1. amorphous-phase InGaZnO4, In atom (neighbours O at 2.09, 2.11, 2.17, 2.19 and 2.24 Å; nearest metal Ga at 2.93 Å; 2.75 Å from the defect) at interstitial H (charge 0; as H on metal; nearest metals Zn at 1.7 Å, Ga at 2.4 Å, In at 2.7 Å, Zn at 2.8 Å and Ga at 2.9 Å): LAK on r²SCAN geometries (remark: a learned potential made the glass; the structure isn't a minimum in HSE06; the isotropic part lacks core polarization; this form is never the stable one in HSE06) Fermi contact term for ¹¹⁵In -54.9 MHz, principal value of A(¹¹⁵In) with the smallest magnitude -53.0 MHz, ¹¹⁵In A-tensor principal value (middle by absolute value) -54.0 MHz, A_max(¹¹⁵In) (hyperfine principal value of largest magnitude) -57.7 MHz